Compound  Space group  Theory  Result
C14H12INTe  P-1  r2SCAN+rVV10  avg. Bader vol. (C) 11.0 Å³; avg. Bader vol. (H) 6.6 Å³; avg. Bader vol. (N) 12.6 Å³; avg. Bader vol. (Te) 33.9 Å³; avg. Bader vol. (I) 52.3 Å³
potassium calcium aluminum hydride KCaAlH6  P312  r2SCAN shifted to the HSE06 gap  direct absorption edge (α = 1 μm⁻¹) 4.00 eV; calculated energy difference ΔE (absorption onset minus band gap) 0.49 eV; direct absorption edge (α = 10 μm⁻¹) 5.09 eV; α at 589 nm (direct transitions only) 0.00 per μm; η_max of an ideal 0.5 μm thick solar cell (direct transitions only) 0.3 %
calcium scandium neptunium oxide CaScNpO6  P-31c  DFT-r2SCAN  avg. Bader vol. (Ca) 12.6 Å³; avg. Bader vol. (Sc) 8.5 Å³; avg. Bader vol. (Np) 13.3 Å³; avg. Bader vol. (O) 15.4 Å³
Pr2Co15Al2  R-3m  DFT-r2SCAN  avg. Bader charge (Pr) 1.45 e; avg. Bader charge (Co) -0.40 e; avg. Bader charge (Al) 1.54 e
potassium manganese bromide K3Mn2Br8  R-3m  DFT-HSE06  maximum magnitude of the atomic-sphere moment μ(Mn) 4.24 Bohr magnetons
Rb4HCl2F  P2/m  r2SCAN+rVV10  electron effective mass along [010] 0.67 m_e; effective electron mass at 9° to the [101] direction 1.1 m_e; effective electron mass at 9° to the [10−1] direction 2.6 m_e
Heusler Co2ZrAl  -  r2SCAN+SOC  orbital moment per Co atom (M ∥ c) 0.041 Bohr magnetons; orbital moment of Co for a-axis magnetisation 0.043 Bohr magnetons
LiZnAsO4  R3  DFT-r2SCAN  m_h* (ab plane) 12 m_e; c-axis hole effective mass 6.5 m_e
BaAlSbSe4  P21/m  r2SCAN+rVV10  elastic constant C44 10.9 GPa; elastic constant C55 21.4 GPa; elastic constant C66 7.1 GPa; elastic constant C15 -9.2 GPa; elastic constant C25 0.7 GPa; elastic constant C35 7.6 GPa
K3Zn2Cl2F5  I4/mmm  r2SCAN+SOC  valence-band spin splitting 0.00 meV; α (VB spin splitting) 0.00 eV Å; conduction-band spin splitting 0.00 meV; k-linear conduction-band spin-splitting coefficient 0.00 eV Å
La5SeS4  Immm  r2SCAN+rVV10  worst-axis ρ_0λ 13.6 ×10⁻¹⁶ Ω m²
intermetallic MgNi2Ga3  Cmcm  DFT-r2SCAN  worst-axis ρ_0λ 18.4 ×10⁻¹⁶ Ω m²
Tl2Ti(IO3)6  R-3  DFT-r2SCAN  elastic constant C15 5.6 GPa
silver zinc gallium telluride AgZnGaTe3  Cm  r2SCAN+rVV10  hole eff. mass (b direction) 0.18 m_e; c-axis hole effective mass 1.0 m_e; hole effective mass perpendicular to the bc plane 32 m_e
CsAlP2Se7  C2  r2SCAN+rVV10 shifted to the HSE06 gap  long-wavelength refractive index 2.43; high-frequency dielectric constant 5.93; index of refraction at 589 nm 2.66; long-wavelength refractive-index anisotropy 0.240; birefringence at 589 nm 0.383; direct absorption edge (α = 1 μm⁻¹) 2.49 eV
Na4La2Br9  P-3c1  r2SCAN+rVV10  calculated min. direct gap 1.26 eV